Computed values

When the (1 1 0) surface of Mo<sub>2</sub>W (space group #139) (8.9 Å thick film) is calculated with DFT (PBEsol), the density of electronic states g(E) within roughly 0.2 eV on either side of the Fermi level is 0.842 states/eV per atom.

We ran DFT (PBEsol) on the point defect B<sub>C</sub> in AlMn<sub>3</sub>C (space group #221) (12.5% B doping) and found that its unit-cell edge length a is 3.768 Å, its avg. dopant–NN distance (6 neighbors) is 1.922 Å and its relative variation of the volume per atom is 0.801 %.

When γ-MoC is calculated with DFT (PBE), the density of electronic states g(E) within roughly 0.4 eV on either side of the Fermi level is 0.232 states/eV per atom.

We ran WC on the (11-20) surface of VNbN<sub>2</sub> (space group #156) (4.6 Å thick film) (remark: doubtful: it includes the strain energy of another functional's geometry) and found that its specific surface energy is 1.6 J m-2.